{"compound": "Ba2ZrTiO6", "space_group": "Fm-3m", "method": "PBEsol", "volume per atom [Å3/atom]": 13.5}
{"compound": "CuAl2S4", "space_group": "R3m", "method": "PBE+D3(BJ)", "volume per atom [Å3/atom]": 18.4}